Simulation summary

α-cristobalite SiO2(101) with 4.9 single silanols per nm², reaction O-InMe(dmp)* + H2O → O-In(OH)(dmp)* + CH4 (co-reactant's ligand exchange; following O-H* + InMe2(dmp) → O-InMe(dmp)* + CH4; the grafted In is bonded to one O of the surface; dmp = 3-dimethylaminopropyl), 1.63 nm² cell by transition-state theory on HSE06-D3(BJ)//r2SCAN+rVV10 (remark: r2SCAN+rVV10 missed its lab check on barriers) => log10 of the rate of crossing the barrier in s⁻¹ (from the gas at 1 Torr, per free site, 100 °C) -7.2, log10 of the rate of crossing the barrier in s⁻¹ (from the gas at 1 Torr, per free site, 200 °C) -5.4, log10 of the rate of crossing the barrier in s⁻¹ (from the gas at 1 Torr, per free site, 300 °C) -4.3, log10 of the rate of crossing the barrier in s⁻¹ (from the gas at 1 Torr, per free site, 400 °C) -3.5, log10 of the rate constant of crossing the barrier in s⁻¹ (from the adsorbed state, 100 °C) -4.8, log10 of the rate constant of crossing the barrier in s⁻¹ (from the adsorbed state, 200 °C) -1.2
CdTe (cadmium telluride) (space group F-43m), under equibiaxial tensile strain in the (110) plane, relaxed along the normal by r2SCAN => strain energy (at 0.8% biaxial strain) 0.9 meV/atom, strain energy (at 2% biaxial strain) 5.7 meV/atom, strain energy (at 4% biaxial strain) 22.8 meV/atom, strain energy (at 6% biaxial strain) 50.7 meV/atom, strain energy (at 8% biaxial strain) 88.4 meV/atom, strain energy (at 10% biaxial strain) 134.5 meV/atom
bare cubic TaN(100), distorted, surface N atom (bonded to 5 Ta, and to Ta of the adsorbate; 0.6 Å below the adsorbate-free surface's top heavy atom) beside intact adsorbed TaCl5, coverage 0.65 per nm² by PBEsol ΔSCF on r2SCAN+rVV10 geometries (remark: its lab check passed, but had no case like this; the thin slab distorts; the surface is metastable, as it has a lower form; the slab is probably too thin, so it may be 0.4 eV off) => core-level N 1s binding energy (from the Fermi level, calibrated to one measured line) 398.27 eV, core-level N 1s binding-energy shift (relative to the substrate's own line) -0.36 eV
isolated slab with 8 metal-atom layers built from bulk ferroelectric Pca21 Hf0.5Zr0.5O2 in the (101) orientation, both faces modified, each with 3 × (2 F replacing one O) per 37 Å² cell, Hf and Zr occupying alternate planes, polar along c by one-shot HSE06 on r2SCAN+rVV10 orbitals and geometries (remark: not checked against measurements; includes the effect of the field from its faces' net charge; it may have no barrier to the lower form; only metastable) => excess energy per surface area (mean of both faces, relative to the crystal and free HF and H2O at 0 K) -0.858 J/m², energy relative to the bulk monoclinic (P21/c) phase and free HF and H2O at 0 K -180.4 meV per cation